{"formula": "trigonal Cd3PCl3", "sg": "P-3m1, No. 164", "xc": "r²SCAN and r²SCAN+rVV10", "highest longitudinal-optic (LO) polar mode frequency [cm^-1]": 395}
{"formula": "orthorhombic K2MnTe2", "sg": "Ibam, No. 72", "xc": "r²SCAN+rVV10 and HSE06", "highest longitudinal-optic (LO) polar mode frequency [cm^-1]": 207}